Crystal	Space group	Case	Theory	Remark	Result
hydroxylated monoclinic ZrO2 (-111) surface with a bridging OH density of 4.5 nm⁻²	-	H2 adsorbed on a full inhibitor layer of aniline (bound by aniline + OH* → C6H6N* + H2O; 2.3 per nm²), 1.33 nm² supercell, gas pressure 10 Pa	transition-state theory on HSE06-D3(BJ)//r2SCAN+rVV10	r2SCAN+rVV10 missed its lab check on layers' densities and losses	log10 of the equilibrium fractional coverage by the intact molecule at 250 °C, ignoring reactions -7.6
a-GaZnO (Ga:Zn = 5:1)	-	O atom (bonded to 3 Ga; 3.50 Å from the defect) at interstitial H (charge +1; as a hydroxyl; nearest metals Zn at 2.4 Å, Ga at 2.6 Å, Ga at 2.6 Å, Zn at 2.8 Å and Zn at 2.8 Å)	LAK on r2SCAN geometries	such values missed their lab check; a learned potential made the glass	NQCC C_Q for ¹⁷O 4.46 MHz
2H-MoSe2 (P63/mmc) with Cl on 2.08% of the Se sites (6.7×10²⁰ cm⁻³)	-	bulk layered crystal, periodic array of neutral dopants, at the undoped r2SCAN+rVV10 lattice, no spin-orbit coupling	r2SCAN on r2SCAN+rVV10 geometries	not checked against measurements; one dopant per cell can't show mixed charge states	number of delocalised electrons contributed per dopant 1
beta-Si3N4	-	P-H pair (P(Si)–H(i)), N↑ − N↓ equivalent to 0 μB at q = +2 and 1 μB at q = +1, higher-lying local minimum at q = +1	DD-r2SCAN	one charge is never the lowest (negative U); the pair isn't bound at some charges	ΔQ in the one-dimensional configuration coordinate diagram (+2/+1) 2.16 amu^½ Å; largest single-atom relaxation between charge states +2 and +1 0.24 Å
OH-covered SiO2 (101) surface (α-cristobalite model) with 4.9 (Si-O)3Si-OH groups per nm²	-	etch step (*CH2)2(*O)SiF + H(g) → (*CH2)(*O)SiHF + *CH2• (H• breaking the Si-C back bond, from the Si side; CH2 in place of two of the site's O neighbours), surface area of 1.63 nm² per cell	r2SCAN+rVV10	not checked against measurements	adsorption energy before reaction (negative if bound) -0.07 eV; ΔE from the separated reactants to the product 0.06 eV
acid hydrolysis of the Si–C bond in the SiCN cluster model Si(NH2)3-CH2SiH3 by aqueous H3O⁺	-	associative attack at 1 molar etchant, with 3 more water molecules included explicitly	PBE0-D3(BJ)/SMD//B3LYP-D4	this method missed its lab check; the change with temperature is unreliable; probably overstates the barrier, as another protonated group would leave first	per-bond log10 TST rate (rate in s⁻¹) for 1 M etchant at T = 80 °C -7.0; per-bond log10 TST rate (rate in s⁻¹) for 1 M etchant at T = 160 °C -3.4
hydrolysis of the Si–N bond in the silicon nitride cluster model Si(OH)3-NHSiF3 by water in aqueous solution	-	associative route in pure H₂O, 3 explicit waters in addition to the reactants	r2SCAN-D4/SMD//B3LYP-D4	this method missed its lab check; ωB97M-V's Si-N barriers are far below those from measured etch rates	Gibbs energy of activation at 25 °C taken as the largest increase from the reactants or any preceding minimum 70.1 kJ/mol; log10 k (Eyring, per bond, k in s⁻¹, 25 °C, pure water) 0.5
C + Ga system (two neutral atoms in free space)	-	lowest electronic state found, relative to the separated-atom limit	scalar-relativistic CCSD(T)	not checked against measurements	interaction potential at an internuclear distance of 0.4 Å 764.2 eV; interaction potential at an internuclear distance of 0.45 Å 543.6 eV; interaction potential at an internuclear distance of 0.5 Å 389.0 eV; interaction potential at an internuclear distance of 0.6 Å 210.3 eV; interaction potential at an internuclear distance of 0.7 Å 121.8 eV; interaction potential at an internuclear distance of 0.8 Å 74.24 eV
TiSi2	Fddd	unsupported (001) film with a thickness of 1.7 nm, made, a < b < c setting, 8 atomic layers thick, ordered N adlayer on the top surface at 5.1 atoms/nm², T = 300 K, transport along [100]	r²SCAN	not checked against measurements; magnetic here, unlike the bulk, perhaps spuriously; functionals differ widely on its moments	width-normalised Sharvin conductance GSh/W 10.0 G₀/nm; area-specific ballistic conductance G_bal/A 0.454 ×10¹⁵ S/m²; Sharvin conductance per unit area relative to the bulk value 0.679; fraction of bulk conductivity at the same constant scattering time 0.472; relative contribution of the majority spin channel to the total ballistic conductance 53 %; fraction of the adsorbate-free film's ballistic conductance along the same lattice direction 0.873
gaseous SnCl3(OH)	-	name: trichloro(hydroxo)tin	ωB97M-V//ωB97X-D3(BJ)	-	Cl 3p character of the excess-electron orbital in the relaxed anion 42 %; Sn 5s character of the excess-electron orbital in the relaxed anion 33 %; Sn 5p character of the excess-electron orbital in the relaxed anion 15 %; O 2p character of the excess-electron orbital in the relaxed anion 4 %; root-mean-square radius of the excess electron's orbital at the optimized anion geometry 2.2 Å
HfZrO4	P2_1	Zn atom occupying a Hf lattice site (Zn(Hf)), chemically ordered alloy	DD-RSH-CAM	-	(2-/0) level relative to the valence band maximum 2.12 eV; (2-/0) level's depth below the conduction band minimum 4.62 eV
gas-phase dissociative ionization e⁻ + Y(iPr-fmd) → Y⁺ + iPr-fmd + 2 e⁻	-	iPr-fmd: N,N'-diisopropylformamidinato	PBE0-D3(BJ)//ωB97X-D3(BJ)	not checked against measurements; a ground state's spin is unsure	thermochemical threshold at 0 K 10.74 eV